Calculated properties

MnRh$_{3}$Ga$_{2}$ in P$\bar{3}$m1, ↑↓↑↓ spin order by r²SCAN (remark: doubtful) => ΔE vs. the calculation with initially parallel spins 28.52 meV per Mn atom
Ti$_{2}$Mn$_{2}$Ir$_{2}$GaSi in C222, ↑↑↓ by HSE06 (remark: doubtful: it includes the strain energy of another functional's geometry) => ΔE vs. the calculation with initially parallel spins -75.01 meV per Mn atom